Computed values

Task: estimate the r2SCAN with a full core hole result for an O atom (neighbours Ga at 1.85 Å (which has 4 O), Zn at 1.95 Å (4 O), In at 2.24 Å (6 O), In at 2.30 Å (5 O)) in amorphous In-Ga-Zn oxide (In:Ga:Zn = 3:1:1) (defect-free, quenched sample 4, 1 eV broadening, energy scale calibrated to ZnO's measured peak) (remark: such values missed their lab check; a learned potential made the glass).
Answer: O K-edge absorption onset at a cross section of 0.25 Mb 532.22 eV, centre of gravity of the oxygen K-edge X-ray absorption spectrum over 528–548 eV 538.67 eV, O K-edge XANES peak energy (peak 1 of 4) 534.8 eV, position of the 2nd of 4 oxygen K-edge absorption peaks 537.3 eV, energy of the 3rd of 4 absorption maxima at the oxygen K edge 540.3 eV and X-ray absorption peak energy Ep (O K edge, 4th of 4 peaks) 547.2 eV

Q: What does r2SCAN with semicore states give for a Ga atom (bonded to 5 O at 1.92 to 1.97 Å) in amorphous InGaO_x (In/Ga = 2/1) (pristine structure from quench run 1) (remark: such values missed their lab check; a learned potential made the glass)?
A: The gallium-71 quadrupolar coupling C_Q is 23.4 MHz.

Q: What does HISS give for O-vacancy defect in amorphous Ga2O3 (electron chemical potential at the CBM, ½O2 as the reservoir) (remark: a learned potential made the glass; not checked against measurements)?
A: The sample-to-sample standard deviation of the lowest-energy-site formation energy, charge state +2 is 0.44 eV and the sample-to-sample standard deviation of the lowest-energy-site formation energy, charge state 0 is 0.22 eV.

Task: estimate the DFT-HSE06 result for Au incorporated on the Al sublattice (AuAl) in 2H-aluminium nitride (lowest formation energy configuration for each q) (remark: not checked against measurements).
Answer: change in defect formation energy at -1.5% volumetric strain under hydrostatic deformation, charge state -1, Fermi level at the VBM 203 meV, change in defect formation energy at +1.5% volumetric strain under hydrostatic deformation, charge state -1, Fermi level at the VBM -198 meV, formation energy at -2% (001) biaxial strain relative to the unstrained crystal, charge state -1, Fermi level at the valence band maximum 624 meV, formation energy at +2% (001) biaxial strain relative to the unstrained crystal, charge state -1, Fermi level at the valence band maximum -657 meV, ΔE_form (-1% strain, uniaxial stress ∥ [100], q = -1, EF at VBM, most stable orientation) 113 meV and ΔE_form (+1% strain, uniaxial stress ∥ [100], q = -1, EF at VBM, most stable orientation) -124 meV

Task: estimate the DFT-HSE06 result for the N_O defect in amorphous InGaZnO4 (4-site mean, nearest neighbours of the replaced O: 3 In, 1 Zn) (remark: a learned potential made the glass; not checked against measurements, and a related check on crystals missed; a single hole may be bound too weakly).
Answer: effective electron–electron correlation energy U 0.49 eV

Task: estimate the RPBE//rev-vdW-DF2 result for the formation of SiOC(CH3)(CHC(CH3)(O))* and Cl* from SiClOC(CH3)(CHC(CH3)(O))* on the IrSi(011) surface terminated by Si atoms (axes chosen so that b < a < c).
Answer: forward barrier Ea,fwd, referenced to the adsorbed reactant 0.34 eV

Q: What does HSE06-D3(BJ)//r2SCAN+rVV10 give for the reaction AlCl3* + NH3(g) → AlCl3(NH3)* at a top Al atom (originally bonded to 3 O) on bare α-Al2O3(0001) (1.37 nm² cell) (remark: not checked against measurements; a state may be metastable)?
A: The reaction energy of the ligand uptake step is 1.02 eV.

Task: estimate the DFT-r2SCAN result for Laves phase RbBi2 (DFT-r2SCAN optimised crystal structure) (remark: without dispersion, so weakly bound layers or chains may lie too far apart).
Answer: vF (Fermi-surface average) 12.0 ×10⁵ m/s

Q: What does r2SCAN+rVV10 give for the tetragonal polymorph of ZrO2 (P42/nmc) with 6.25% of its cation sites taken by La and 6.25% by Ta (lattice-matched to the polar phase's (001) plane under 0% biaxial strain, own minimum-energy orientation, cation disorder from a single Zr28La2Ta2O64 SQS)?
A: The mean Z* of La is 4.28 e, the mean Z* of Zr is 5.44 e, the mean Z* of Ta is 6.19 e and the mean Z* of O is -2.71 e.

Q: What does DFT-HSE06 give for AlB2-type niobium diboride (P6/mmm, no. 191) (remark: not checked against measurements)?
A: The specific Sharvin conductance, (0001) plane is 1.26 ×10¹⁵ S/m², the specific Sharvin conductance, (10-10) plane is 1.24 ×10¹⁵ S/m², the specific Sharvin conductance, (11-20) plane is 1.25 ×10¹⁵ S/m², the specific Sharvin conductance, (10-11) plane is 1.24 ×10¹⁵ S/m² and the mean ballistic G/A, averaged over all planes is 1.24 ×10¹⁵ S/m².

Q: What does PBEsol ΔSCF on r2SCAN+rVV10 geometries give for a Hf atom (in C3H9HfO3; bonded to 3 O, and to 2 O of the surface) of the adsorbed product of the step O-H* + Hf(OMe)4 → O-Hf(OMe)3* + MeOH on α-cristobalite SiO2(101) with 4.9 single silanols per nm² (coverage 0.61 per nm²) (remark: not checked against measurements; the product may have lower forms; less sure for a transition metal in a compound)?
A: The core-level Hf 4f7/2 binding-energy shift (relative to Hf bonded to 4 O in gaseous Hf(OMe)4) is 0.69 eV.

Task: estimate the DFT-r2SCAN result for Al-terminated B20 PtAl(110) with a flat, clean surface (cut with its top layer 0.65 Å above the next (Al/Pt) layer, primitive surface cell) (remark: not checked against measurements; leaves out conduction by topological surface states).
Answer: interband reflection probability of electrons 0.37

Q: What does HSE06 on r2SCAN geometries give for an In atom (bonded to 5 O at 2.04 to 2.26 Å) in In-Ga-Zn oxide (amorphous, 1:1:4 metal atomic ratio) (pristine structure from quench run 2) (remark: such values missed their lab check, which had only other elements; a learned potential made the glass)?
A: The C_Q (e²qQ/h) of ¹¹⁵In is -274 MHz.

Q: What does r2SCAN+rVV10 give for the reaction Cl* + MoOCl4 → MoOCl5* (bound by one of its O in the place of that Cl) on chlorinated monoclinic HfO2(-111), with 2.3 terminal Cl and 6.9 bridging Cl per nm² (1.31 nm² cell) (remark: not checked against measurements; includes the strain of a crowded layer)?
A: The reaction energy to the adsorbed products, relative to the separated reactants is -0.03 eV.

Task: estimate the HSE06 (relaxed in HSE06) result for amorphous indium gallium zinc oxide (In:Ga:Zn = 2:1:2 in atomic ratio) with interstitial hydrogen (site mean) (remark: a learned potential made the glass; not checked against measurements; the RPA puts such levels lower in energy).
Answer: (+1/-1) transition level below the conduction band minimum (only hydride configurations counted for charge -1) -1.02 eV

Q: What does r2SCAN + transition-state theory with r2SCAN vibrations give for Al2Sc (Fd-3m, no. 227) (Sc excess of 0.2 at.%) (remark: this method missed its lab check on diffusion in compounds; a lower path may exist)?
A: The activation energy for net-transport (non-tracer) diffusion of whole formula units at 300 °C is 1.73 eV, the log10[Df.u. (cm² s⁻¹)] for net mass transport of complete formula units, not tracer diffusion, at 100 °C is -27.5, the log10[Df.u. (cm² s⁻¹)] for net mass transport of complete formula units, not tracer diffusion, at 300 °C is -19.3, the log10[Df.u. (cm² s⁻¹)] for net mass transport of complete formula units, not tracer diffusion, at 400 °C is -17.1, the pre-exponential term in the Arrhenius fit of the net-transport diffusivity of entire formula units (not a tracer diffusivity) is 8e-05 cm²/s and the Va of Df.u. (net-transport diffusivity of whole formula units, not tracer) is 0.58 atomic volumes.

Q: What does ωB97M-V//ωB97X-D3(BJ) give for MoF3⁻(g) → MoF2⁻(g) + F(g) (remark: not checked against measurements; a ground state's spin is unsure)?
A: The 0 K dissociation energy is 5.35 eV.

Q: What does RPBE//rev-vdW-DF2 give for the reaction 2 MoOF4(g) + 3/2 SiH4(g) → Mo(s) + MoO2F2(g) + 3/2 SiF4(g) + 3 H2(g) (remark: this method missed its lab check, putting depositions too far uphill)?
A: The ΔE_rxn (electronic) is -5.14 eV, the reaction Gibbs energy at 200 °C with all gaseous species at partial pressures of 1 bar is -6.17 eV, the reaction Gibbs energy at 300 °C with all gaseous species at partial pressures of 1 bar is -6.37 eV and the reaction Gibbs energy at 400 °C with all gaseous species at partial pressures of 1 bar is -6.57 eV.

Q: What does ωB97M-V/C-PCM//B3LYP-D4 give for the aqueous cleavage of the Si-O bond of Si(CH3)-O at a corner of the cage Si4O6, whose other corners bear H (a cluster model of a low-k organosilicate) by OH⁻ (with 3 extra explicit water molecules and 1 M etchant, via an associative route) (remark: this method missed its lab check)?
A: The G(reactant complex) − G(separated reactants) at 25 °C is 43.4 kJ mol⁻¹, the Gibbs free energy of the first transition state (Si-O bond formation) relative to the separated reactants at 25 °C is 53.2 kJ mol⁻¹, the Gibbs energy of the addition intermediate at 25 °C measured from the isolated reactants is 1.3 kJ mol⁻¹, the ΔG‡(TS2) with respect to the separated reactants for Si–O bond scission at 25 °C is 5.0 kJ mol⁻¹ and the Gibbs free energy of the product complex relative to the separated reactants at 25 °C is -82.5 kJ mol⁻¹.

Q: What does rev-vdW-DF2 give for the band of the antisymmetric N-H stretch of weakly hydrogen-bonded NH2 bonded to Si (3 modes per cell) at the reacting site before the step N-H* + Si(nPr)Cl3 → N-Si(nPr)Cl2* + HCl on β-Si3N4(0001) (NH2: 6.0 nm⁻², NH: 6.0 nm⁻²) (A_cell = 1.5 nm²) (remark: not checked against measurements)?
A: The IR band intensity per simulation cell (electric field along the surface normal) is 11 km/mol.

Task: estimate the DFT-PBEsol result for the P-decorated (10-12)[1-210] symmetric tilt grain boundary in hcp Ru (solute coverage 1.46 atoms/nm²) (remark: the same calculation in r2SCAN missed its lab check).
Answer: strongest-binding-site segregation energy, relative to the most stable site in bulk Ru (negative if bound) -1.52 eV

Task: estimate the RPBE result for an isolated Al adatom at an Si-alloyed A-type step edge on Al(111) (Si in alternate edge sites) (remark: the same calculation in r2SCAN+rVV10 missed its lab check on metal adatoms; the adatom is metastable, as it's lower once it enters or rearranges the surface; the added element's arrangement is assumed).
Answer: ΔE_ads at the bottom of the step, from the free atom (negative for exothermic adsorption) -2.992 eV

Q: What does r2SCAN+rVV10 give for wurtzite AlN alloyed with Y at 16.7% of the cation sites (zero pressure, one Al40Y8N48 SQS)?
A: The mean net Bader charge of Al is 2.49 e, the mean net Bader charge of Y is 1.97 e and the mean net Bader charge of N is -2.40 e.

Q: What does DFT (LDA) give for monoclinic (P21/c) ZrO2 with Ge on 6.25% of the cation sites, with the dopants filling adjacent cation planes in turn, normal to the polar phase's b axis (stress-free, Zr30Ge2O64 cell) (remark: not checked against measurements)?
A: The energy referenced to the polar Pca21 structure is -32.9 meV per formula unit.

Task: estimate the r2SCAN+rVV10 result for Ta replacing a host Li atom at the 180° domain wall lying in the (11-20) plane of ferroelectric LiTaO3 (R3c) (Y-type domain wall, defect charge +4, position (0.25, 0.25, 0.25) referred to the paraelectric parent's rhombohedral cell, one defect per 81 Å² in the wall plane).
Answer: shortest Ta bond length at the most stable site at the domain wall 1.91 Å, QTAIM (Bader) net charge of Ta at its lowest-energy position at the domain wall 3.00 e, min. Ta bond length (preferred domain) 1.91 Å and Bader charge on Ta in the energetically favored domain 3.00 e

Task: estimate the PBEsol on rescaled r2SCAN geometries result for a freestanding NW (wire axis ∥ [110], D = 0.43 nm) of niobium monoarsenide (NbAs) (I41md, no. 109) (periodic Nb2As2 cell of 4 atoms, current parallel to the wire, at 300 K) (remark: not checked against measurements).
Answer: ballistic Landauer conductance 1.71 G₀, area-specific ballistic conductance G_bal/A 0.931 ×10¹⁵ S/m², ballistic G/A as a fraction of the bulk value 15.1, conductivity normalised by its bulk value at the same constant τ 24.3 and G↑/(G↑ + G↓) in the ballistic limit (↑ = majority spin) 59 %

Q: What does scalar-relativistic Hartree-Fock give for an isolated Cr⁰–Zn⁰ atom pair (lowest-energy state found, with respect to the isolated atoms) (remark: not checked against measurements)?
A: The interatomic potential at 0.6 Å is 625.5 eV, the interatomic potential at 0.7 Å is 360.2 eV, the interatomic potential at 0.8 Å is 222.0 eV, the interatomic potential at 0.9 Å is 142.6 eV, the interatomic potential at 1 Å is 94.07 eV and the interatomic potential at 1.1 Å is 61.81 eV.

Task: estimate the harmonic transition-state theory on optB88-vdW//rev-vdW-DF2 result for the dissociation of adsorbed C2H5 into adsorbed CH3CH and adsorbed H on the Ru/Si-terminated (110) surface of CsCl-type RuSi (remark: the same calculation in rev-vdW-DF2 missed its lab check on barriers).
Answer: log10(k1/s⁻¹), forward step, T = 200 °C 3.7, log10(k1/s⁻¹), forward step, T = 300 °C 5.2, log10(k1/s⁻¹), forward step, T = 400 °C 6.2 and log₁₀(k_−1/s⁻¹), reverse step, per site with θ = 1 for each reacting adsorbate, T = 300 °C 9.6

Task: estimate the rev-vdW-DF2//r2SCAN+rVV10 result for the reaction Hf* + 4 F* + 3 CH3SH(g) → Hf vacancy + HfF(SCH3)3(g) + 3 HF(g) at a top Hf atom (originally bonded to 6 F) on (100)-oriented HfF4 surface (A = 1.52 nm² per surface cell) (remark: r2SCAN+rVV10 missed its lab check on which materials etch).
Answer: ΔE_rxn per atom removed (overall reaction) 5.40 eV

Q: What does PBE0-D3(BJ)//ωB97X-D3(BJ) give for the gas-phase ion-pair formation e⁻ + NbF5(C2H4) → NbF5⁻ + C2H4⁺ + e⁻ (remark: not checked against measurements)?
A: The thermodynamic threshold energy at 0 K is 8.73 eV.

Task: estimate the r2SCAN+rVV10 result for the reaction Al (adatom) + As (top layer) → Al (top layer) + As (adatom) (incorporation of an adatom) on clean Si(001)-(2×1) with its surface layer replaced by As (lateral cell area of 2.36 nm²) (remark: not checked against measurements).
Answer: incorporation energy E_inc, negative for favourable incorporation 0.12 eV

Q: What does DFT-r2SCAN give for wurtzite ZnO alloyed with Ca at 25% of the cation sites ((0001) layer biaxially strained by -3%, one quasi-random Zn36Ca12O48 structure, one polar domain) (remark: the same calculation in r2SCAN+rVV10 missed its lab check)?
A: The d33,eff of a clamped film along the film normal is 6.22 pm/V.